| crystal | space group | method | interband ε2 (3 eV) | interband ε2 (5 eV) |
|---|---|---|---|---|
| tetragonal V2CuAl intermetallic | No. 139 | DFT (r2SCAN) | 23 | 7.3 |